According to PBEsol + defect scattering theory, Ti_Mo in Mo₃Al (space group Pm-3n, cubic) (remark: not checked against measurements) has a residual resistivity per atomic percent in the dilute limit of 6.28 μΩ cm per at.%.